* YGaAlN3 in P3m1: PET-MAD-S 1.6+D3(BJ) (machine-learned potential) shear modulus (Hill average) 96.91 GPa, Young's modulus (Hill average) 252.9 GPa, elastic constant C11 400.4 GPa, elastic constant C12 167.0 GPa, elastic constant C13 83.86 GPa, elastic constant C33 472.0 GPa
* GeSi8C3 in No. 8: PET-MAD-S 1.6 (machine-learned potential) shear modulus (Hill average) 56.78 GPa, Young's modulus (Hill average) 141.9 GPa, Poisson's ratio (Hill average) 0.249, longitudinal speed of sound in a polycrystal 7.666 km/s, transverse speed of sound in a polycrystal 4.430 km/s, elastic Debye temperature 581.7 K
* In5B2Sb7 in No. 160: MACE-MPA-0 (machine-learned potential) shear modulus (Hill average) 16.68 GPa, Young's modulus (Hill average) 44.73 GPa, elastic constant C11 67.26 GPa, elastic constant C12 32.99 GPa, elastic constant C13 32.75 GPa, elastic constant C33 95.74 GPa
* Mg4S2SeTe in No. 160: PET-OMAD-S (machine-learned potential) shear modulus (Hill average) 13.82 GPa, Young's modulus (Hill average) 37.72 GPa, elastic constant C11 69.84 GPa, elastic constant C12 38.05 GPa, elastic constant C13 31.93 GPa, elastic constant C33 76.37 GPa